DFT results

| Formula | System | Functional | Remark | log₁₀ of the uptake-rate ratio of TiN(100) to SiO2 at 150 °C | log₁₀ of the uptake-rate ratio of TiN(100) to SiO2 at 250 °C |
|---|---|---|---|---|---|
| bare TiN(100) versus amorphous SiO2 with 4.1 OH per nm² | initial uptake of tricarbonyl(trimethylenemethane)ruthenium after the inhibitor pivalic acid (100 Pa; a full layer wherever it stays), precursor partial pressure 10 Pa | transition-state theory on optB88-vdW//r2SCAN+rVV10 (no better than guessing on published processes) | r2SCAN+rVV10 missed its lab check on sticking probabilities; first steps on ideal surfaces, not a film's selectivity; one patch of a glass that a learned potential made; the reference surface relaxed to a lower form; the slab has a lower form; this approach missed its lab check on selectivity; uptake on SiO2 may be too high; uptake on TiN(100) may be too low | -66.5 | -41.5 |